1. CdZn4Se4Te (R3m, rhombohedral): GGA-PBEsol ΔE_f -0.55 eV atom⁻¹
2. rubidium potassium lithium phosphide Rb3K2LiP2 (R-3m, rhombohedral): r²SCAN ΔE_f -0.40 eV atom⁻¹